First-principles data

ScNiP (Pnma); PBE; maximum local spin moment 0.000 μB